DFT results

| compound | symmetry | case | method | result | experiment |
|---|---|---|---|---|---|
| CrMnSe4 | - | v_Mn (q = 0) in a sheet, supercell of 36 atoms | DFT-r2SCAN | work function 5.85 eV | - |
| Ca2PdAu | Fm-3m | - | r²SCAN+SOC | volume 22.4 Å³/atom | - |
| CaNi2Ga2 | I4/mmm | v_Ga (q = 0), 25-atom cell, chemical potentials of the pure elements | DFT-PBEsol | formation energy 2.09 eV | - |
| Cu2O | Pn-3m | (311) surface, 5.1 Å film | vdW-DF | electron affinity 4.48 eV | Cu2O (cuprite, Pn-3m): electron affinity 3.1 eV (300 K, approximate) |